PBEsol gives rhombohedral CdMgS7Zn5 (space group R3m) a hole mass (harmonic mean over directions) of 0.546 m_e.
HISS predicts that CdVO3 (space group Cmcm) (remark: doubtful) has a hole mass (harmonic mean over directions) of 3.216 m_e.
r²SCAN+D3(BJ) gives orthorhombic F2LaS2Sb (space group Pmn2_1) a hole mass (harmonic mean over directions) of 1.259 m_e.
PBEsol gives rhombohedral LaNbO6Sr2 (space group R-3) (remark: doubtful) a hole mass (harmonic mean over directions) of 3.134 m_e.